First-principles data

[DFT-r2SCAN] Zr2ZnGa2 (space group Fdd2): mass per unit volume = 7.20 g/cm3, formation energy with respect to competing phases = 28 meV/atom, cohesive energy of the solid = 4.30 eV atom⁻¹, electronic DOS g(E_F) = 0.61 per eV per atom
[DFT-r2SCAN] Al3 Ni2 Pa1 (space group P6/mmm): mass per unit volume = 7.67 g/cm3, formation energy with respect to competing phases = -43 meV/atom, cohesive energy of the solid = 5.01 eV atom⁻¹, electronic DOS g(E_F) = 0.48 per eV per atom
[r2SCAN+D4] (C3H7N)(C2N2S4) (space group P1): mass per unit volume = 1.52 g/cm3, formation energy with respect to competing phases = 341 meV/atom
[DFT-r2SCAN] B1 Co4 Y1 (space group P6/mmm), spin polarisation off: mass per unit volume = 7.86 g/cm3, cohesive energy of the solid = 4.94 eV atom⁻¹, electronic DOS g(E_F) = 1.08 per eV per atom
[DFT-PBE] zinc-blende MnSe (space group F-43m): mass per unit volume = 4.55 g/cm3, formation energy with respect to competing phases = -50 meV/atom, cohesive energy of the solid = 3.70 eV atom⁻¹ [experiment: MnSe (Fm-3m): cohesive energy = 680 kJ/mol (heats of formation); MnSe (cubic, Fm-3m): density = 5.45 g/cm³ (298 K)]
[DFT-r2SCAN] alpha-NaOH (space group Cmcm): mass per unit volume = 2.11 g/cm3, formation energy with respect to competing phases = 9 meV/atom, cohesive energy of the solid = 3.52 eV atom⁻¹ [experiment: density = 2.03 g/cm³, cohesive energy = 999.75 kJ/mol (enthalpy of atomisation at 298 K)]
[DFT-PBE] Ge1 Mn3 N1 (space group Cmcm): mass per unit volume = 7.16 g/cm3, formation energy with respect to competing phases = 130 meV/atom, cohesive energy of the solid = 4.28 eV atom⁻¹, electronic DOS g(E_F) = 0.63 per eV per atom
[DFT-r2SCAN] Ba2AgFeO4 (space group P4/mmm): mass per unit volume = 6.23 g/cm3, cohesive energy of the solid = 4.93 eV atom⁻¹
[r2SCAN+rVV10] NbTcO4Cl4 (space group Amm2): mass per unit volume = 3.18 g/cm3, formation energy with respect to competing phases = 57 meV/atom, cohesive energy of the solid = 4.59 eV atom⁻¹
[DFT-PBE] Cl1 I5 Pb3 (space group P2/m): mass per unit volume = 3.96 g/cm3, formation energy with respect to competing phases = 11 meV/atom, cohesive energy of the solid = 2.62 eV atom⁻¹
[DFT-r2SCAN] Ba1 Ge1 Ni1 (space group Pnma): mass per unit volume = 5.90 g/cm3, formation energy with respect to competing phases = -40 meV/atom, cohesive energy of the solid = 4.07 eV atom⁻¹, electronic DOS g(E_F) = 0.65 per eV per atom
[DFT-r2SCAN] Al1 Mn2 Rh4 Sn1 (space group P4/mmm): mass per unit volume = 9.61 g/cm3, formation energy with respect to competing phases = -12 meV/atom, cohesive energy of the solid = 5.12 eV atom⁻¹, electronic DOS g(E_F) = 0.15 per eV per atom
[r2SCAN+D4] Ag1 Pa1 Se3 (space group Cmc21): mass per unit volume = 7.68 g/cm3, electronic DOS g(E_F) = 0.074 per eV per atom
[DFT-PBE] Cu1 P2 U1 (space group I4/mmm): mass per unit volume = 9.14 g/cm3, formation energy with respect to competing phases = 4 meV/atom, cohesive energy of the solid = 4.86 eV atom⁻¹, electronic DOS g(E_F) = 1.21 per eV per atom [experiment: Cu1 P2 U1 (tetragonal): density = 9.01 g/cm³]
[DFT-PBE] CsI (caesium iodide) (space group Amm2): mass per unit volume = 0.91 g/cm3, formation energy with respect to competing phases = 152 meV/atom, cohesive energy of the solid = 2.43 eV atom⁻¹ [experiment: CsI (CsCl structure, Pm-3m): density = 4.525 g/cm³; CsI (Pm-3m): cohesive energy = 534 kJ/mol (heats of formation)]
[DFT-r2SCAN] K2 O5 Si1 Ti1 (space group P1): mass per unit volume = 2.50 g/cm3, formation energy with respect to competing phases = 36 meV/atom, cohesive energy of the solid = 5.60 eV atom⁻¹
[DFT-r2SCAN] Bi2 Pt4 Sn3 (space group P63/mmc): mass per unit volume = 12.15 g/cm3, formation energy with respect to competing phases = 48 meV/atom, cohesive energy of the solid = 4.57 eV atom⁻¹, electronic DOS g(E_F) = 0.43 per eV per atom
[DFT-r2SCAN] Fe4 Lu1 Si2 (space group P42/mnm): mass per unit volume = 7.73 g/cm3, formation energy with respect to competing phases = 43 meV/atom, cohesive energy of the solid = 4.98 eV atom⁻¹, electronic DOS g(E_F) = 0.48 per eV per atom
[DFT-r2SCAN] phoenicochroite (lead chromate oxide): mass per unit volume = 6.98 g/cm3, formation energy with respect to competing phases = -35 meV/atom, cohesive energy of the solid = 4.59 eV atom⁻¹ [experiment: density = 7.01 g/cm³ (phoenicochroite)]
[r2SCAN+rVV10] Cu1 I6 Nb1 (space group Amm2): mass per unit volume = 5.28 g/cm3, formation energy with respect to competing phases = 33 meV/atom, cohesive energy of the solid = 2.87 eV atom⁻¹
[DFT-r2SCAN] CmAu2Ge2 (space group P21/m): mass per unit volume = 12.80 g/cm3, cohesive energy of the solid = 4.15 eV atom⁻¹, electronic DOS g(E_F) = 0.29 per eV per atom
[DFT-r2SCAN] CsRuSe2 (space group C2/c): mass per unit volume = 5.00 g/cm3, formation energy with respect to competing phases = 47 meV/atom, cohesive energy of the solid = 3.74 eV atom⁻¹
[DFT-PBE] B6 Dy1 Ni2 (space group Immm), spin polarisation off: mass per unit volume = 7.02 g/cm3, electronic DOS g(E_F) = 0.30 per eV per atom
[DFT-r2SCAN] La2Hf5O13 (space group P1): mass per unit volume = 9.15 g/cm3, formation energy with respect to competing phases = 71 meV/atom, cohesive energy of the solid = 7.59 eV atom⁻¹